First-principles data

* the aqueous cleavage of the Si-N bond of SiF3-N(SiH3)2 (a cluster model of silicon nitride) by F⁻, 4 further explicit waters, etchant at 1 mol/L, associative path: PBE0-D3(BJ)/SMD//B3LYP-D4 (remark: this method missed its lab check; ωB97M-V's Si-N barriers are far below those from measured etch rates) Gibbs free energy barrier at 25 °C (largest rise from the reactants or any preceding minimum) 49.8 kJ/mol, lg(k/s⁻¹) per bond from Eyring theory at 25 °C and c(etchant) = 1 mol/L 4.1
* Si–N bond cleavage in SiF3-NHCH3 (a cluster model of SiCN) by HF2⁻ in aqueous solution, extra explicit waters: 3, etchant: 1 M, mechanism: associative: ωB97M-V/C-PCM//B3LYP-D4 (remark: this method missed its lab check; ωB97M-V's Si-N barriers are far below those from measured etch rates) Gibbs free energy barrier at 25 °C (largest rise from the reactants or any preceding minimum) 52.5 kJ/mol, lg(k/s⁻¹) per bond from Eyring theory at 25 °C and c(etchant) = 1 mol/L 3.6
* antimony-doped silicon cluster model Si(OH)3–SbH2 undergoing Si–Sb bond cleavage by OH⁻ (aq), extra explicit waters: 3, etchant: 1 M, mechanism: associative: ωB97M-V/C-PCM//B3LYP-D4 (remark: this method missed its lab check) Gibbs free energy barrier at 25 °C (largest rise from the reactants or any preceding minimum) 53.5 kJ/mol, lg(k/s⁻¹) per bond from Eyring theory at 25 °C and c(etchant) = 1 mol/L 3.4
* the aqueous cleavage of the Ge-H bond of GeH2(GeH3)-H (a cluster model of germanium) by water (helped by H3PO4), 3 further explicit waters, etchant at 1 mol/L, direct path with no adduct: ωB97M-V/SMD//B3LYP-D4 (remark: this method missed its lab check; ωB97M-V's barriers for Ge and SiGe are far above those from measured etch rates) Gibbs free energy barrier at 25 °C (largest rise from the reactants or any preceding minimum) 155.5 kJ/mol, lg(k/s⁻¹) per bond from Eyring theory at 25 °C and c(etchant) = 1 mol/L -14.4, common logarithm of the per-bond second-order rate constant k_2 in L mol⁻¹ s⁻¹ (Eyring theory, 25 °C, infinite dilution) -14.4
* the aqueous cleavage of the Si-N bond of Si(OH)F2-NHSiH3 (a cluster model of silicon nitride) by HF2⁻ with NH4⁺, 3 further explicit waters, etchant at 1 mol/L, its parts already together, associative path: LC-ωPBE-D3(BJ)/SMD//B3LYP-D4 (remark: this method missed its lab check; ωB97M-V's Si-N barriers are far below those from measured etch rates) Gibbs free energy barrier at 25 °C (largest rise from the reactants or any preceding minimum) 33.9 kJ/mol, decadic logarithm of the Eyring–Polanyi rate per bond in s⁻¹ at 25 °C with the pre-formed etchant complex at 1 mol dm⁻³ 6.8
* aqueous reaction SiF3-NHSiH3 + OH⁻ (Si–N scission, SiN_x cluster model), associative alternative to the lowest reaction path identified, at 1 M etchant with 2 more explicit waters: r2SCAN-D4/SMD//B3LYP-D4 (remark: this method missed its lab check; ωB97M-V's Si-N barriers are far below those from measured etch rates) Gibbs free energy barrier at 25 °C (largest rise from the reactants or any preceding minimum) 55.1 kJ/mol
* reaction of the SiGe model cluster GeH(SiH3)(OH)-SiH3 with OH⁻ and N(CH3)4⁺ in water that breaks the Ge–Si bond, 3 more waters included explicitly, 1 mol dm⁻³ etchant with its components already associated, proceeds associatively, not by the lowest path found: ωB97M-V/SMD//B3LYP-D4 (remark: this method missed its lab check; the vibrations don't confirm a saddle; ωB97M-V's barriers for Ge and SiGe are far above those from measured etch rates) Gibbs free energy barrier at 25 °C (largest rise from the reactants or any preceding minimum) 80.6 kJ/mol
* wet-etch reaction in which aqueous F⁻ breaks the Si-Si bond of silicon modeled as a Si(OH)3-SiH2F cluster, extra explicit waters: 3, etchant: 1 M, mechanism: associative: r2SCAN-D4/SMD//B3LYP-D4 (remark: this method missed its lab check) Gibbs free energy barrier at 25 °C (largest rise from the reactants or any preceding minimum) 50.1 kJ/mol, lg(k/s⁻¹) per bond from Eyring theory at 25 °C and c(etchant) = 1 mol/L 4.0
* aqueous reaction Si(OH)F2-NHSiH3 + H2F3⁻ (Si–N scission, SiN_x cluster model), extra explicit waters: 3, etchant: 1 M, mechanism: associative: ωB97M-V/SMD//B3LYP-D4 (remark: this method missed its lab check; ωB97M-V's Si-N barriers are far below those from measured etch rates) Gibbs free energy barrier at 25 °C (largest rise from the reactants or any preceding minimum) 23.9 kJ/mol, lg(k/s⁻¹) per bond from Eyring theory at 25 °C and c(etchant) = 1 mol/L 8.6, common logarithm of the per-bond second-order rate constant k_2 in L mol⁻¹ s⁻¹ (Eyring theory, 25 °C, infinite dilution) 8.6
* Si–O bond cleavage in Si(OSiH3)F2-OSiH3 (a cluster model of SiO2) by HF2⁻ in aqueous solution, extra explicit waters: 6, etchant: 1 M, mechanism: associative: PBE0-D3(BJ)/SMD//B3LYP-D4 (remark: this method missed its lab check) Gibbs free energy barrier at 25 °C (largest rise from the reactants or any preceding minimum) 41.9 kJ/mol, lg(k/s⁻¹) per bond from Eyring theory at 25 °C and c(etchant) = 1 mol/L 5.4
* the aqueous cleavage of the Si-O bond of Si(OSiH3)(OH)2-OSiH3 (a cluster model of SiO2) by water, 2 further explicit waters, in pure water, associative path: DLPNO-CCSD(T)/CBS//B3LYP-D4 plus ωB97M-V/SMD solvation (remark: this method missed its lab check) Gibbs free energy barrier at 25 °C (largest rise from the reactants or any preceding minimum) 102.6 kJ/mol, log₁₀(k_TST/s⁻¹) per bond (pure H₂O, 25 °C) -5.2
* Si–O bond scission in aqueous Si(OSiH3)3-OH, a molecular model of SiO2, by H2O with the aid of H2SO4, 1 M pre-complexed etchant, +3 explicit H2O, associative route: LC-ωPBE-D3(BJ)/SMD//B3LYP-D4 (remark: this method missed its lab check) Gibbs free energy barrier at 25 °C (largest rise from the reactants or any preceding minimum) 73.1 kJ/mol, decadic logarithm of the Eyring–Polanyi rate per bond in s⁻¹ at 25 °C with the pre-formed etchant complex at 1 mol dm⁻³ 0.0
* rupture of the Si–N linkage of Si(NH2)(OH)2–NHSiH3 (a molecular model of silicon nitride) by H3PO4 and H3O⁺ acting together in water, 1 M pre-complexed etchant, +3 explicit H2O, associative route: r2SCAN-D4/SMD//B3LYP-D4 (remark: this method missed its lab check; probably overstates the barrier, as another protonated group would leave first; ωB97M-V's Si-N barriers are far below those from measured etch rates) Gibbs free energy barrier at 25 °C (largest rise from the reactants or any preceding minimum) 22.4 kJ/mol, decadic logarithm of the Eyring–Polanyi rate per bond in s⁻¹ at 25 °C with the pre-formed etchant complex at 1 mol dm⁻³ 8.9
* wet-etch step in which HCl(aq) cleaves the Ga-O bond of Ga(OH)2(H2O)-OZn(OH)(H2O)2 (a cluster standing in for IGZO, ITO or another oxide of In, Ga, Zn or Sn), alternative to the lowest reaction path found, bond from metal to entering group formed first, 3 extra explicit waters, c(etchant) = 1 mol/L, etchant fragments already together: ωB97M-V/C-PCM//B3LYP-D4 (remark: this method missed its lab check; the metal has fewer neighbors than in many solids, so may react far more easily than its film; the metal may hold too few waters; ωB97M-V's barriers on metals are below measured ones; forms with a further bridge, which can be much lower, were left out) Gibbs free energy barrier at 25 °C (largest rise from the reactants or any preceding minimum) 63.1 kJ/mol
* Sc–O bond scission in ScCl2(H2O)-OSc(OH)2(H2O), a molecular model of Sc2O3, via acidic hydrolysis with H3O⁺ in water, 3 additional explicit water molecules, 1 M etchant, hydrolysis: LC-ωPBE-D3(BJ)/SMD//B3LYP-D4 (remark: this method missed its lab check; the metal has fewer neighbors than in many solids, so may react far more easily than its film; the metal may hold too few waters; ωB97M-V's barriers on metals are below measured ones; forms with a further bridge, which can be much lower, were left out) Gibbs free energy barrier at 25 °C (largest rise from the reactants or any preceding minimum) 56.3 kJ/mol, lg(k/s⁻¹) per bond from Eyring theory at 25 °C and c(etchant) = 1 mol/L 2.9
* oxidative attack of H2O2 on the Si–Si bond of SiF3–SiH2OH (a cluster representing silicon) in water, extra explicit H2O: 3, etchant: 1 mol/L, reaction type: multistep oxidation: LC-ωPBE-D3(BJ)/SMD//B3LYP-D4 (remark: this method missed its lab check) Gibbs free energy barrier at 25 °C (largest rise from the reactants or any preceding minimum) 68.2 kJ/mol, lg(k/s⁻¹) per bond from Eyring theory at 25 °C and c(etchant) = 1 mol/L 0.8
* the aqueous cleavage of the Ge-O bond of Ge(OH)3-OGe(OH)3 (a cluster model of GeO2) by F⁻, 1 further explicit water, etchant at 1 mol/L, associative path: LC-ωPBE-D3(BJ)/SMD//B3LYP-D4 (remark: this method missed its lab check; with so few waters the barrier may be far off) Gibbs free energy barrier at 25 °C (largest rise from the reactants or any preceding minimum) 60.5 kJ/mol, lg(k/s⁻¹) per bond from Eyring theory at 25 °C and c(etchant) = 1 mol/L 2.2
* aqueous oxidation of the Si-H bond of Si(OH)3-H by H2O2 with F⁻, 3 more explicit waters, c(etchant) = 1 mol/L, etchant preassembled, oxidation in multiple steps: PBE0-D3(BJ)/SMD//B3LYP-D4 (remark: this method missed its lab check) Gibbs free energy barrier at 25 °C (largest rise from the reactants or any preceding minimum) 85.4 kJ/mol, decadic logarithm of the Eyring–Polanyi rate per bond in s⁻¹ at 25 °C with the pre-formed etchant complex at 1 mol dm⁻³ -2.2
* the aqueous cleavage of the Si-O bond of Si(OH)F2-OSiH3 (a cluster model of SiO2) by HF, 1 further explicit water, etchant at 1 mol/L, associative path: PBE0-D3(BJ)/SMD//B3LYP-D4 (remark: this method missed its lab check) Gibbs free energy barrier at 25 °C (largest rise from the reactants or any preceding minimum) 52.5 kJ/mol, lg(k/s⁻¹) per bond from Eyring theory at 25 °C and c(etchant) = 1 mol/L 3.6
* solution-phase (water) cleavage of Si-H in cluster SiH2(CH3)-H representing H-rich SiC or SiCO, by HF2⁻, extra explicit waters: 3, etchant: 1 M, mechanism: associative: r2SCAN-D4/SMD//B3LYP-D4 (remark: this method missed its lab check) Gibbs free energy barrier at 25 °C (largest rise from the reactants or any preceding minimum) 79.5 kJ/mol, lg(k/s⁻¹) per bond from Eyring theory at 25 °C and c(etchant) = 1 mol/L -1.1
* the aqueous cleavage of the Ge-O bond of Ge(OH)F2-OSiH3 (a cluster model of SiGe's oxide) by F⁻, 3 further explicit waters, etchant at 1 mol/L, a second alternative to the lowest path found, associative path: ωB97M-V/C-PCM//B3LYP-D4 (remark: this method missed its lab check) Gibbs free energy barrier at 25 °C (largest rise from the reactants or any preceding minimum) 39.5 kJ/mol
* cleavage of the Si-C bond of SiF3-CH2F by water in aqueous solution, with SiF3-CH2F as a cluster model of a low-k film as made or after a plasma, pure water, 3 explicit water molecules added, associative alternative to the lowest pathway identified: PBE0-D3(BJ)/SMD//B3LYP-D4 (remark: this method missed its lab check; rough, as a constrained structure stands in for a saddle) Gibbs free energy barrier at 25 °C (largest rise from the reactants or any preceding minimum) 129.3 kJ/mol
* aqueous oxidation of the Si-Sb bond of SiH2(OH)-SbH2 (a cluster model of antimony-doped silicon) by ClO⁻, 3 additional explicit water molecules, 1 M etchant, single-step oxidation: r2SCAN-D4/SMD//B3LYP-D4 (remark: this method missed its lab check; only the oxidant's O transfer was searched, and its Cl transfer may be much faster) Gibbs free energy barrier at 25 °C (largest rise from the reactants or any preceding minimum) 32.0 kJ/mol, lg(k/s⁻¹) per bond from Eyring theory at 25 °C and c(etchant) = 1 mol/L 7.2
* breaking of the Si-Si bond in SiH2(NH2)-SiH3 by HF2⁻ in water (silicon-rich nitride modelled as a cluster), extra explicit waters: 3, etchant: 1 M, mechanism: associative: PBE0-D3(BJ)/SMD//B3LYP-D4 (remark: this method missed its lab check) Gibbs free energy barrier at 25 °C (largest rise from the reactants or any preceding minimum) 44.7 kJ/mol, lg(k/s⁻¹) per bond from Eyring theory at 25 °C and c(etchant) = 1 mol/L 5.0
* Ti–O bond cleavage in Ti(OH)3-OTi(OH)3 (a cluster model of TiO2) by OH⁻ in aqueous solution, 2 additional explicit water molecules, 1 M etchant, hydrolysis: LC-ωPBE-D3(BJ)/SMD//B3LYP-D4 (remark: this method missed its lab check; the metal has fewer neighbors than in many solids, so may react far more easily than its film; the metal may hold too few waters; ωB97M-V's barriers on metals are below measured ones; forms with a further bridge, which can be much lower, were left out) Gibbs free energy barrier at 25 °C (largest rise from the reactants or any preceding minimum) 36.1 kJ/mol, lg(k/s⁻¹) per bond from Eyring theory at 25 °C and c(etchant) = 1 mol/L 6.5
* the aqueous cleavage of the Ge-S bond of GeH2(OH)-SGeH3 (a cluster model of GeS2) by water, 3 further explicit waters, in pure water, an alternative to the lowest path found, associative path: r2SCAN-D4/SMD//B3LYP-D4 (remark: this method missed its lab check; rough, as a constrained structure stands in for a saddle) Gibbs free energy barrier at 25 °C (largest rise from the reactants or any preceding minimum) 85.9 kJ/mol
* oxidation of the Si–C bond in Si(OSiH3)(OH)2-CH3 (a cluster model of a low-k organosilicate dielectric) by aqueous H2SO5, 3 more explicit waters, c(etchant) = 1 mol/L, etchant preassembled, oxidation in multiple steps: LC-ωPBE-D3(BJ)/SMD//B3LYP-D4 (remark: this method missed its lab check) Gibbs free energy barrier at 25 °C (largest rise from the reactants or any preceding minimum) 174.2 kJ/mol, decadic logarithm of the Eyring–Polanyi rate per bond in s⁻¹ at 25 °C with the pre-formed etchant complex at 1 mol dm⁻³ -17.7
* wet-etch step in which H3PO4 in water breaks the Ge-O bond of Ge(OH)2F-OSiH3 (cluster model of the oxide formed on SiGe), associative alternative to the lowest reaction path identified, at 1 M etchant with 3 more explicit waters: ωB97M-V/C-PCM//B3LYP-D4 (remark: this method missed its lab check) Gibbs free energy barrier at 25 °C (largest rise from the reactants or any preceding minimum) 72.5 kJ/mol
* the aqueous cleavage of the Zr-O bond of Zr(OH)3-OZr(OH)3 (a cluster model of ZrO2) by H3PO4, 1 further explicit water, etchant at 1 mol/L, an alternative to the lowest path found, a path on which the metal first binds the new group: ωB97M-V/C-PCM//B3LYP-D4 (remark: this method missed its lab check; the metal has fewer neighbors than in many solids, so may react far more easily than its film; the metal may hold too few waters; ωB97M-V's barriers on metals are below measured ones; forms with a further bridge, which can be much lower, were left out) Gibbs free energy barrier at 25 °C (largest rise from the reactants or any preceding minimum) 91.5 kJ/mol
* Ge–O bond cleavage in Ge(OGeH3)2(OH)-OGeH3 (a cluster model of GeO2) by HF together with H3O⁺ in aqueous solution, 1 M pre-complexed etchant, +3 explicit H2O, associative route: r2SCAN-D4/SMD//B3LYP-D4 (remark: this method missed its lab check) Gibbs free energy barrier at 25 °C (largest rise from the reactants or any preceding minimum) 30.9 kJ/mol, decadic logarithm of the Eyring–Polanyi rate per bond in s⁻¹ at 25 °C with the pre-formed etchant complex at 1 mol dm⁻³ 7.4
* Si–O scission in SiO2 by F⁻(aq) with NH4⁺(aq) (cluster model: Si(OH)F2-OSi(OH)3), 1 M pre-complexed etchant, +3 explicit H2O, associative route: LC-ωPBE-D3(BJ)/SMD//B3LYP-D4 (remark: this method missed its lab check) Gibbs free energy barrier at 25 °C (largest rise from the reactants or any preceding minimum) 60.7 kJ/mol, decadic logarithm of the Eyring–Polanyi rate per bond in s⁻¹ at 25 °C with the pre-formed etchant complex at 1 mol dm⁻³ 2.2
* aq. ClO⁻ oxidation of SiH(SiH3)(OH)-SiH3 (Si-Si bond, Si cluster model), 3 further explicit waters, etchant at 1 mol/L, a second alternative to the lowest path found, multistep oxidation: ωB97M-V/SMD//B3LYP-D4 (remark: this method missed its lab check; only the oxidant's O transfer was searched, and its Cl transfer may be much faster) Gibbs free energy barrier at 25 °C (largest rise from the reactants or any preceding minimum) 48.8 kJ/mol